According to r2SCAN meta-GGA, a (1 0 1)-oriented surface of Sr2GaSbO6 (space group I4/m, no. 87) (terminated by a half-occupied layer of Ga, with O beneath) has a γ_surf of 1.51 J/m². According to r2SCAN meta-GGA, the (100) surface of TiPdGe (space group Pnma) (ending in Ti over Pd) has a γ_surf of 2.03 J/m².